cubic BaSrMgTeO6 (F-43m, cubic)
functional: r²SCAN
formation energy from the elements: -2.52 eV atom⁻¹

cubic RuZn3 (Pm-3m, cubic)
functional: r²SCAN
formation energy from the elements: -0.17 eV atom⁻¹

hexagonal YHg2 (P6/mmm, hexagonal)
functional: r2SCAN+rVV10
formation energy from the elements: -0.53 eV atom⁻¹

BaPt2Al2 (P4/nmm)
functional: r2SCAN+rVV10
formation energy from the elements: -0.94 eV atom⁻¹

monoclinic La5As2O10(N3) (C2/m, monoclinic)
functional: r2SCAN+rVV10
formation energy from the elements: -2.68 eV atom⁻¹

orthorhombic Ba5H2O2I4 (Ama2, orthorhombic)
functional: r2SCAN+rVV10
formation energy from the elements: -2.08 eV atom⁻¹

monoclinic MgTeO4 (P2/c, monoclinic)
functional: HSE
formation energy from the elements: -1.62 eV atom⁻¹

orthorhombic TlNbOF4 (Pbcm, orthorhombic)
functional: r2SCAN+rVV10
formation energy from the elements: -2.97 eV atom⁻¹